1. CH$_{3}$C(CH$_{2}$)CH$_{3}$ on the Al/Cu-terminated (101) facet of the θ phase of CuAl$_{2}$: detailed balance with unit sticking on r2SCAN+rVV10//rev-vdW-DF2 (remark: the same calculation in rev-vdW-DF2 missed its lab check on binding energies) log10 of the desorption rate constant in s⁻¹ at 200 °C 10.2, log10 of the desorption rate constant in s⁻¹ at 300 °C 11.1, log10 of the desorption rate constant in s⁻¹ at 400 °C 11.6
2. Al(N(CH3)2)2Cp adsorbed on Al-terminated D023-ZrAl3(110): detailed balance with unit sticking on optB88-vdW//rev-vdW-DF2 (remark: the same calculation in rev-vdW-DF2 missed its lab check on binding energies) log10 of the desorption rate constant in s⁻¹ at 200 °C -10.8, log10 of the desorption rate constant in s⁻¹ at 300 °C -5.3, log10 of the desorption rate constant in s⁻¹ at 400 °C -1.5
3. cyclo[CH(SiCl$_{3}$)CHCHCHCH] adsorbed on a Si/Ti-terminated C54-TiSi$_{2}$(131) slab (axes a < b < c): detailed balance with unit sticking on rev-vdW-DF2 (remark: this method missed its lab check on binding energies; some starts fell apart, so it may be short-lived) log10 of the desorption rate constant in s⁻¹ at 200 °C -1.1, log10 of the desorption rate constant in s⁻¹ at 300 °C 2.3, log10 of the desorption rate constant in s⁻¹ at 400 °C 4.7
4. SiH$_{2}$Br$_{2}$–ScSi(010) adsorption system (scandium/silicon surface termination, Miller indices in the c < a < b setting): detailed balance with unit sticking on r2SCAN+rVV10//rev-vdW-DF2 (remark: the same calculation in rev-vdW-DF2 missed its lab check on binding energies; an adsorbate has partly split; some starts fell apart, so it may be short-lived) log10 of the desorption rate constant in s⁻¹ at 200 °C -17.8, log10 of the desorption rate constant in s⁻¹ at 300 °C -12.0, log10 of the desorption rate constant in s⁻¹ at 400 °C -7.9
5. Al(Me-amd)(CH$_{3}$)$_{2}$ adsorbed on Al-terminated RuAl(100), Me-amd: N,N'-dimethylacetamidinate: detailed balance with unit sticking on optB88-vdW//rev-vdW-DF2 (remark: the same calculation in rev-vdW-DF2 missed its lab check on binding energies) log10 of the desorption rate constant in s⁻¹ at 200 °C 2.2
6. CH$_{3}$NC(CH$_{3}$)NCH$_{2}$ on η2-CuAl(001) with mixed Al/Cu termination (cell axes ordered b < c < a): detailed balance with unit sticking on optB88-vdW//rev-vdW-DF2 (remark: the same calculation in rev-vdW-DF2 missed its lab check on binding energies) log10 of the desorption rate constant in s⁻¹ at 200 °C -19.8, log10 of the desorption rate constant in s⁻¹ at 300 °C -12.9, log10 of the desorption rate constant in s⁻¹ at 400 °C -8.1
7. c-C(CH$_{2}$)CHCHCHCH on HfN(100) with mixed Hf/N termination: detailed balance with unit sticking on RPBE//rev-vdW-DF2 (remark: the same calculation in rev-vdW-DF2 missed its lab check on binding energies) log10 of the desorption rate constant in s⁻¹ at 200 °C -3.4, log10 of the desorption rate constant in s⁻¹ at 300 °C 0.2, log10 of the desorption rate constant in s⁻¹ at 400 °C 2.7
8. Rh(100) with adsorbed C$_{6}$H$_{6}$: detailed balance with unit sticking on r2SCAN+rVV10//rev-vdW-DF2 (remark: the same calculation in rev-vdW-DF2 missed its lab check on binding energies) log10 of the desorption rate constant in s⁻¹ at 200 °C -18.7, log10 of the desorption rate constant in s⁻¹ at 300 °C -12.5, log10 of the desorption rate constant in s⁻¹ at 400 °C -8.2
9. cyclo[CH$_{2}$CH$_{2}$CH$_{2}$CH$_{2}$CH$_{2}$CH$_{2}$] adsorbate on the Mo/Si-terminated (110) surface of the tetragonal polymorph of MoSi$_{2}$: detailed balance with unit sticking on rev-vdW-DF2 (remark: this method missed its lab check on binding energies) log10 of the desorption rate constant in s⁻¹ at 200 °C 9.0, log10 of the desorption rate constant in s⁻¹ at 300 °C 10.1, log10 of the desorption rate constant in s⁻¹ at 400 °C 10.8
10. Mo(PF$_{3}$)$_{6}$ adsorbed on the Si-terminated Mo$_{3}$Si(110) surface: detailed balance with unit sticking on optB88-vdW//rev-vdW-DF2 (remark: the same calculation in rev-vdW-DF2 missed its lab check on binding energies) log10 of the desorption rate constant in s⁻¹ at 200 °C 10.9, log10 of the desorption rate constant in s⁻¹ at 300 °C 12.0, log10 of the desorption rate constant in s⁻¹ at 400 °C 12.8
11. AlCl3(ads) on Ni(111): detailed balance with unit sticking on RPBE//rev-vdW-DF2 (remark: the same calculation in rev-vdW-DF2 missed its lab check on binding energies; some starts fell apart, so it may be short-lived) log10 of the desorption rate constant in s⁻¹ at 200 °C 9.7, log10 of the desorption rate constant in s⁻¹ at 300 °C 10.7, log10 of the desorption rate constant in s⁻¹ at 400 °C 11.4
12. Pt(111) with adsorbed CH$_{2}$CNH: detailed balance with unit sticking on rev-vdW-DF2 (remark: this method missed its lab check on binding energies) log10 of the desorption rate constant in s⁻¹ at 200 °C -2.0, log10 of the desorption rate constant in s⁻¹ at 300 °C 1.6, log10 of the desorption rate constant in s⁻¹ at 400 °C 4.0
13. CH$_{3}$Br adsorbed on a Si-terminated ZrSi$_{2}$(021) slab (axes c < a < b): detailed balance with unit sticking on optB88-vdW//rev-vdW-DF2 (remark: the same calculation in rev-vdW-DF2 missed its lab check on binding energies) log10 of the desorption rate constant in s⁻¹ at 200 °C 9.3, log10 of the desorption rate constant in s⁻¹ at 300 °C 10.3, log10 of the desorption rate constant in s⁻¹ at 400 °C 10.9
14. SiF$_{2}$I$_{2}$/HfSi(210) (Si termination, lattice parameters b < c < a): detailed balance with unit sticking on rev-vdW-DF2 (remark: this method missed its lab check on binding energies; an adsorbate has partly split) log10 of the desorption rate constant in s⁻¹ at 200 °C -4.7, log10 of the desorption rate constant in s⁻¹ at 300 °C -1.1, log10 of the desorption rate constant in s⁻¹ at 400 °C 1.5
15. AlH2Cp adsorbed on Al-terminated NiAl(100): detailed balance with unit sticking on rev-vdW-DF2 (remark: this method missed its lab check on binding energies; an adsorbate's ring lies on the surface, and has nearly left its metal) log10 of the desorption rate constant in s⁻¹ at 200 °C -16.6, log10 of the desorption rate constant in s⁻¹ at 300 °C -10.2, log10 of the desorption rate constant in s⁻¹ at 400 °C -5.7
16. CH$_{3}$CH(CH$_{3}$)NCHCHNC(CH$_{2}$)CH$_{3}$ on (010)-oriented NiSi with a mixed Ni/Si terminating layer (crystal axes chosen so that b < a < c): detailed balance with unit sticking on rev-vdW-DF2 (remark: this method missed its lab check on binding energies) log10 of the desorption rate constant in s⁻¹ at 200 °C -22.4, log10 of the desorption rate constant in s⁻¹ at 300 °C -14.8, log10 of the desorption rate constant in s⁻¹ at 400 °C -9.5
17. CH$_{2}$CHNH$_{2}$ adsorbed on the Al-terminated Ni$_{2}$Al$_{3}$(10$\bar{1}$1) surface: detailed balance with unit sticking on rev-vdW-DF2 (remark: this method missed its lab check on binding energies) log10 of the desorption rate constant in s⁻¹ at 200 °C -5.3, log10 of the desorption rate constant in s⁻¹ at 300 °C -1.2, log10 of the desorption rate constant in s⁻¹ at 400 °C 1.7
18. Ti(CH3CH(CH3)O)4 adsorbed on Si/Ti-terminated Ti5Si3(0001): detailed balance with unit sticking on rev-vdW-DF2 (remark: this method missed its lab check on binding energies) log10 of the desorption rate constant in s⁻¹ at 200 °C -16.3, log10 of the desorption rate constant in s⁻¹ at 300 °C -9.5, log10 of the desorption rate constant in s⁻¹ at 400 °C -4.8
19. atomic I adsorbed on Si-terminated Mo5Si3(110): detailed balance with unit sticking on rev-vdW-DF2 (remark: this method missed its lab check on binding energies) log10 of the desorption rate constant in s⁻¹ at 200 °C -18.4, log10 of the desorption rate constant in s⁻¹ at 300 °C -12.8, log10 of the desorption rate constant in s⁻¹ at 400 °C -8.8
20. c-C(CO)CHCHCHCH/Ir(100): detailed balance with unit sticking on RPBE//rev-vdW-DF2 (remark: the same calculation in rev-vdW-DF2 missed its lab check on binding energies) log10 of the desorption rate constant in s⁻¹ at 200 °C -6.4, log10 of the desorption rate constant in s⁻¹ at 300 °C -2.0, log10 of the desorption rate constant in s⁻¹ at 400 °C 1.0
21. CH$_{2}$CNH on Co/Si-terminated CoSi$_{2}$(110): detailed balance with unit sticking on RPBE//rev-vdW-DF2 (remark: the same calculation in rev-vdW-DF2 missed its lab check on binding energies) log10 of the desorption rate constant in s⁻¹ at 200 °C 3.3, log10 of the desorption rate constant in s⁻¹ at 300 °C 5.9, log10 of the desorption rate constant in s⁻¹ at 400 °C 7.7